First-principles data

GaN (wurtzite), Ca content 16.7% and Si content 16.7% of cation sites, (0001) film, 0% biaxial strain, one Ga32Ca8Si8N48 SQS by DFT (LDA) (remark: not checked against measurements) => static permittivity perpendicular to c (at fixed strain) 10.90, static permittivity along c (at fixed strain) 12.00